| Crystal | Case | Method | Ga(central)–O(leaving) bond length [Å] | Magnitude of the imaginary frequency ν‡ [cm⁻¹] |
|---|---|---|---|---|
| the second transition state in the aqueous cleavage of the Ga-O bond of GaCl2(H2O)-OGa(OH)2(H2O) (a cluster model of Ga2O3) by HF | 3 further explicit waters, etchant at 1 mol/L, a path on which the metal first binds the new group; at this point: Ga-O breaks | B3LYP-D4/C-PCM | 2.908 | 63 |